At the DFT (PBEsol) level, a neutral cadmium vacancy (VCd) (site 2 of 4) in Cd4Zn2S5Se (space group P3m1, trigonal) (36-site supercell, all Δμ = 0 relative to the elemental phases) shows an energy of formation of 3.61 eV. According to hybrid DFT (HSE06), a neutral gold vacancy (VAu) (12-fold site) in calcium gold germanide CaAu6Ge2 (space group P4/mmm, tetragonal) (36-site supercell, all Δμ = 0 relative to the elemental phases) (remark: doubtful: it includes the strain energy of another functional's geometry) has an energy of formation of 0.32 eV. At the optB86b-vdW level, a neutral germanium vacancy (VGe) (next to 1 C) in Ge4Si3C3 (space group Cm, monoclinic) (30-site supercell, all Δμ = 0 relative to the elemental phases) (remark: doubtful: it includes the strain energy of another functional's geometry) shows an energy of formation of 0.33 eV. At the hybrid DFT (HSE06) level, neutral antisite indium on the bismuth sublattice (InBi) in InAuCuBi intermetallic (space group P3m1, trigonal) (36-site supercell, all Δμ = 0 relative to the elemental phases) (remark: doubtful: it includes the strain energy of another functional's geometry) shows an energy of formation of -0.31 eV. According to hybrid DFT (HSE06), a neutral Zn-on-La antisite in LaZnPS (space group R-3m) (32-atom cell, from the pure elements) (remark: doubtful: it includes the strain energy of another functional's geometry) has an energy of formation of 4.93 eV. According to DFT (PBEsol), a neutral cadmium vacancy (VCd) (next to 6 Te) in Pb2CdSeTe2 (space group C2/m, monoclinic) (36-site supercell, all Δμ = 0 relative to the elemental phases) has an energy of formation of 1.40 eV. According to DFT (r2SCAN), a neutral germanium vacancy (VGe) in Ba2GeBi5 (space group I4mm, tetragonal) (32-site supercell, all Δμ = 0 relative to the elemental phases) (remark: doubtful: the cells may differ in a second way, such as a distortion that only some of them made, so their differences needn't come from the stated change) has an energy of formation of -0.46 eV. According to DFT (PBEsol), a neutral selenium vacancy (VSe) (site 1 of 5) in a sheet of TiSn4S5Se5 (30-site supercell, all Δμ = 0 relative to the elemental phases) (remark: doubtful: it relaxed to a cell whose proportions differ from the given one's by over 8%) has an energy of formation of 1.16 eV. At the r²SCAN+rVV10 level, a neutral Cu vacancy in BaCaCuAl (space group R3m) (28-atom cell, from the pure elements) shows an energy of formation of 0.93 eV. At the SevenNet-l3i5 (machine-learned potential) level, a neutral Ge vacancy (next to 4 Sn) in Sn3Ge5 (space group P-4m2) (32-atom cell, Sn-rich) shows an energy of formation of 0.92 eV. At the DFT (PBEsol) level, neutral antisite lead on the selenium sublattice (PbSe) (site 3 of 4) in magnesium lead selenide MgPb7Se8 (space group P-1, triclinic) (32-site supercell, all Δμ = 0 relative to the elemental phases) (remark: doubtful) shows an energy of formation of 3.08 eV. According to PET-OMAD-S+D3(BJ) (machine-learned potential), a neutral copper vacancy (VCu) in barium copper nitride BaCuN (space group P42/mmc, tetragonal) (24-site supercell, all Δμ = 0 relative to the elemental phases) has an energy of formation of 1.18 eV. According to WC, neutral antisite calcium on the zinc sublattice (CaZn) in CaZnGa3 intermetallic (space group I-4m2, tetragonal) (25-site supercell, all Δμ = 0 relative to the elemental phases) (remark: doubtful: it includes the strain energy of another functional's geometry) has an energy of formation of 0.79 eV. At the DFT (r2SCAN) level, a neutral Pt-on-V antisite in V2FePt6 (space group P-62m) (27-atom cell, from the pure elements) (remark: not the ground state; doubtful: it includes the strain energy of another functional's geometry) shows an energy of formation of 1.34 eV. According to DFT (PBEsol), neutral antisite magnesium on the cobalt sublattice (MgCo) in magnesium rhodium cobalt silicide MgRhCoSi (space group F-43m, cubic) (32-site supercell, all Δμ = 0 relative to the elemental phases) has an energy of formation of 1.58 eV. At the DFT (PBEsol) level, a neutral tungsten vacancy (VW) (site 3 of 3) in TaW7 intermetallic (space group P-4m2, tetragonal) (tungsten-rich, 32 atoms/cell) shows an energy of formation of 4.19 eV. At the DFT (r2SCAN) level, a neutral silver vacancy (VAg) (site 1 of 2) in Y4Ag3Ga intermetallic (space group R-3m, rhombohedral) (32-site supercell, all Δμ = 0 relative to the elemental phases) shows an energy of formation of 1.46 eV. At the DFT (r2SCAN) level, a neutral iridium vacancy (VIr) in FeIr4Al3 intermetallic (space group P4/mmm, tetragonal) (32-site supercell, all Δμ = 0 relative to the elemental phases) shows an energy of formation of 1.09 eV. According to hybrid DFT (HSE06), neutral antisite aluminum on the gallium sublattice (AlGa) in ordered TiRhNiGa0.5Al0.5 (space group P-4m2, tetragonal) (32-site supercell, all Δμ = 0 relative to the elemental phases) (remark: doubtful: it includes the strain energy of another functional's geometry) has an energy of formation of -0.44 eV. At the PET-OMat-S (machine-learned potential) level, a neutral ruthenium vacancy (VRu) (site 3 of 3) in chromium ruthenium silicide CrRu5Si4 (space group P4/mmm, tetragonal) (40-site supercell, all Δμ = 0 relative to the elemental phases) (remark: not the ground state) shows an energy of formation of 2.36 eV. According to DFT (PBEsol), a neutral strontium vacancy (VSr) (next to 12 Al, 3 Ca and 1 Sr) in ordered Sr0.75Ca0.25Al2 (space group Cm, monoclinic) (36-site supercell, all Δμ = 0 relative to the elemental phases) (remark: doubtful) has an energy of formation of 2.03 eV. According to hybrid DFT (HSE06), a neutral platinum vacancy (VPt) (next to 2 Ag, 8 Pt and 2 Zr) in ZrPt6Ag intermetallic (space group P4/mmm, tetragonal) (32-site supercell, all Δμ = 0 relative to the elemental phases) (remark: doubtful: it includes the strain energy of another functional's geometry) has an energy of formation of 1.76 eV. According to DFT (r2SCAN), a neutral platinum vacancy (VPt) (site 1 of 2) in Y4RuPt3 intermetallic (space group P4/mmm, tetragonal) (32-site supercell, all Δμ = 0 relative to the elemental phases) has an energy of formation of 2.25 eV. At the optB88-vdW level, a neutral oxygen vacancy (VO) (next to 1 Bi, 1 Ir and 1 Sc) in scandium iridium bismuth oxide Sc2IrBiO8 (space group Cmmm, orthorhombic) (24-site supercell, all Δμ = 0 relative to the elemental phases) (remark: not the ground state; doubtful: it includes the strain energy of another functional's geometry) shows an energy of formation of 2.48 eV.